Calculated properties

the second intermediate in the aqueous cleavage of the Al-N bond of AlF2(H2O)-NHAl(OH)2(H2O) (a cluster model of AlN) by HF2⁻, 3 further explicit waters, etchant at 1 mol/L, a path on which the metal first binds the new group; at this point: with the bond whole and a new group other than water on the metal by ωB97M-V/SMD//B3LYP-D4 → WBI(Al–N_leaving) 0.36, charge of the central Al in Knizia's intrinsic atomic orbital scheme 1.49 e, IAO partial charge of the leaving nitrogen atom -1.04 e